Task: estimate the PBEsol+SOC result for a neutral Cu interstitial in Fr2NiCl6 (Fm-3m) (36-atom cell) (remark: doubtful: the moment doesn't fit the electron count, so bands are partly filled on this k-mesh).
Answer: total spin magnetic moment of the cell 2.232 Bohr magnetons, maximum spin magnetic moment on a single atom 0.483 Bohr magnetons and max. abs. orbital moment on a single atom 0.110 Bohr magnetons

Q: What does hybrid DFT (HSE06) give for C₂Hf₄InMg (P6̄m2)?
A: The density of electronic states g(E) within roughly 0.4 eV on either side of the Fermi level is 0.343 states/eV per atom.

Task: estimate the EV93 result for ordered Hf₀.₅Ti₀.₅ZrSeO₅ (Cm) (remark: doubtful).
Answer: reciprocal of the direction-averaged inverse hole effective mass 0.564 m0

Task: estimate the HSE06+D3(BJ) result for AsS₃Sc (Pnma).
Answer: theoretical maximum gap around the Fermi energy 1.591 eV and theoretical energy of the lowest unoccupied state relative to the highest occupied state 1.591 eV

Q: What does TM give for the neutral point defect V_Br (4-fold site) in AgBr₃Rb (I4/m) (30 atoms/cell)?
A: The density of electronic states g(E) within roughly 0.4 eV on either side of the Fermi level is 0.298 states/eV per atom.

Task: estimate the hybrid DFT (HSE06) result for the point defect Co_Cu in CuLaO₂ (P6₃/mmc) (1 out of 8).
Answer: theoretical maximum gap around the Fermi energy 2.858 eV, theoretical energy of the lowest unoccupied state relative to the highest occupied state 2.858 eV, total spin magnetic moment of the cell 2 Bohr magnetons and maximum spin magnetic moment on a single atom 1.987 Bohr magnetons

Q: What does mTASK give for the point defect Si_S (site 1 of 8) in AsS₂ (P2₁) (1 out of 16)?
A: The theoretical maximum gap around the Fermi energy is 1.419 eV and the theoretical energy of the lowest unoccupied state relative to the highest occupied state is 1.419 eV.

Q: What does AM05 give for O₄ScTa (Cmmm)?
A: The reciprocal of the direction-averaged inverse hole effective mass is 2.023 m0.

Q: What does DFT-PBEsol give for ordered Mg₀.₈Zn₀.₂S₀.₂Te₀.₈ (P1)?
A: The E_onset (α = 10 μm⁻¹) is 3.093 eV, the spectral reflectance at 589 nm is 23.93 %, the optical constant n at 589 nm is 2.915, the extinction coefficient at 589 nm is 0.018, the optical constant n at 193 nm is 1.622 and the extinction coefficient at 193 nm is 2.395.

Q: What does HISS give for Ti substituting for Nb (site 3 of 5) in TaNb12Sb3 (Pmmm) (8.33% Ti)?
A: The density of electronic states g(E) within roughly 0.4 eV on either side of the Fermi level is 0.580 states/eV per atom.

Q: What does WC give for a (100)-oriented surface of AlScTiZr (P4/nmm) (10.4 Å thick layer) (remark: doubtful: it includes the strain energy of another functional's geometry)?
A: The specific surface energy is 1.68 J/m².

Task: estimate the DFT (r2SCAN) result for the point defect Na_Cu in güggenite (Cu₂MgO₃) (25% Na doping).
Answer: density of electronic states g(E) within roughly 0.4 eV on either side of the Fermi level 0.296 states/eV per atom